1. cerium yttrium nickel silicide Ce₂YNi₂Si₂ (R-3m, #166): r²SCAN n(Ni 3d) per atom summed over filled states 8.8, normalized first moment of the occupied Ni 3d projected density of states about EF -2.05 eV, n(Si 3p) per atom summed over filled states 3.0, normalized first moment of the occupied Si 3p projected density of states about EF -2.86 eV
2. FePaAsO₅ (C2/c, #15): r2SCAN+U n(Fe 3d) per atom summed over filled states 6.1, centre of gravity of the occupied Fe 3d states with respect to the top of the valence band -3.39 eV, n(Pa 6d) per atom summed over filled states 1.6, centre of gravity of the occupied Pa 6d states with respect to the top of the valence band -4.49 eV, n(Pa 5f) per atom summed over filled states 1.5, centre of gravity of the occupied Pa 5f states with respect to the top of the valence band -3.01 eV